DFT results

compound & symmetry & method & remark & enthalpy of formation [eV atom⁻¹] \\
\hline
IrW$_3$ & Pm$\bar{3}$n & DFT-PBEsol & - & 0.0 \\
Sn$_2$PtCu$_4$Ag & Pmm2 & PET-OMat-S (machine-learned potential) & - & -0.1 \\
Ag$_2$Ta$_3$ & I4/mmm & SCAN & doubtful: it includes the strain energy of another functional's geometry & 0.1 \\
V$_3$CAs & Cmcm & hybrid DFT (HSE06) & - & -0.7 \\